First-principles data

PtSiS (Pca21) | HSE06 with spin–orbit coupling | intrinsic thermopower at 900 K with a scattering rate proportional to the density of states: -799 μV K⁻¹